1. (311) twin interface in C11b-type WSi2: RPBE (remark: not checked against measurements) EGB 1.934 J/m²
2. Σ19 (32-50)[0001] symmetric tilt grain boundary in hcp Ru: DFT (r2SCAN) (remark: this method missed its lab check; a lower structure may exist) EGB 1.664 J/m², interfacial excess volume per unit area 0.21 Å
3. the Σ3 (55-1)/(117)[1-10] asymmetric tilt grain boundary in fcc Ag: RPBE (remark: the same calculation in r2SCAN missed its lab check; a lower structure may exist) EGB 0.255 J/m²
4. diamond-cubic Si Σ3 (55-7)/(-1-13)[1-10] ATGB: hybrid DFT (HSE06) (remark: not checked against measurements; a lower structure may exist; the boundary was relaxed in a higher electronic state) EGB 0.637 J/m²
5. Σ51 (117)[1-10] symmetric tilt grain boundary in fluorite NiSi2: DFT (PBEsol) (remark: not checked against measurements; a lower structure may exist; may depend on the cell's size) EGB 1.018 J/m²
6. asymmetric 43.1° grain boundary (3 -15 5)/(13 -9 3) (Σ37) in fcc Cu: RPBE (remark: not checked against measurements) EGB 0.86 J/m²
7. the Σ57 (445)[1-10] symmetric tilt grain boundary in CsCl-type NiAl: DFT (r2SCAN) (remark: not checked against measurements) EGB 1.089 J/m², interfacial excess volume per unit area 0.37 Å
8. Σ25(430) symmetric tilt grain boundary about the [001] axis in body-centered cubic molybdenum: DFT (PBEsol) (remark: the same calculation in r2SCAN missed its lab check) EGB 1.629 J/m²
9. Σ79 (10 7 3)[-111] symmetric tilt grain boundary in bcc W: DFT (PBEsol) (remark: the same calculation in r2SCAN missed its lab check) EGB 2.635 J/m²
10. asymmetric 51.7° grain boundary (6 -8 5)/(2 0 -1) (Σ25) in CsCl-type RuAl: RPBE (remark: not checked against measurements) EGB 1.52 J/m²
11. the Σ3 (55-1)/(117)[1-10] asymmetric tilt grain boundary in fcc Ir: DFT (r2SCAN) (remark: this method missed its lab check) EGB 1.254 J/m², interfacial excess volume per unit area 0.24 Å
12. Σ9 (114)[1-10] symmetrical tilt grain boundary of face-centred cubic Al: RPBE (remark: the same calculation in r2SCAN missed its lab check) EGB 0.389 J/m²
13. the Σ19 (331)[1-10] symmetric tilt grain boundary in bcc Ta: DFT (r2SCAN) (remark: this method missed its lab check; may depend on the cell's size) EGB 1.347 J/m², interfacial excess volume per unit area 0.12 Å
14. asymmetric 27.8° grain boundary (2 -8 7)/(-10 4 1) (Σ13) in CsCl-type IrAl: RPBE (remark: not checked against measurements) EGB 1.42 J/m²
15. asymmetric 41.0° grain boundary (1 -11 7)/(3 -3 1) (Σ57) in fluorite CoSi2: RPBE (remark: not checked against measurements) EGB 0.99 J/m²
16. diamond-cubic Ge Σ3 (55-7)/(-1-13)[1-10] ATGB: DFT (PBEsol) (remark: not checked against measurements; a lower structure may exist; may depend on the cell's size) EGB 0.422 J/m²
17. Σ53 (720)[001] symmetric tilt grain boundary in fcc Rh: DFT (PBEsol) (remark: the same calculation in r2SCAN missed its lab check) EGB 1.851 J/m²
18. (-111) twin boundary in monoclinic ZrO2: DFT (PBEsol) (remark: not checked against measurements; may depend on the cell's size) EGB 0.798 J/m²
19. (22-41)/(22-41) symmetric tilt interface with common [1-100] axis between two grains of hcp Os: DFT (PBEsol) (remark: the same calculation in r2SCAN missed its lab check) EGB 2.472 J/m²
20. [-111] symmetric tilt grain boundary Σ19(532) in bcc niobium: DFT (PBEsol) (remark: the same calculation in r2SCAN missed its lab check; may depend on the cell's size) EGB 0.879 J/m²
21. Σ11 (332)[1-10] symmetric tilt grain boundary in L12 Al3Sc: DFT (PBEsol) (remark: not checked against measurements; a lower structure may exist; may depend on the cell's size) EGB 0.887 J/m²
22. the (122) twin boundary in MnP-type NiSi: DFT (r2SCAN) (remark: not checked against measurements) EGB 1.007 J/m², interfacial excess volume per unit area 0.11 Å
23. (130) twin boundary in C54-phase TiSi2, with a the shortest axis and c the longest: RPBE (remark: not checked against measurements) EGB 0.668 J/m²
24. the Σ19 (32-50) twin boundary in WC-type WC: DFT (r2SCAN) (remark: not checked against measurements) EGB 3.683 J/m², interfacial excess volume per unit area 0.15 Å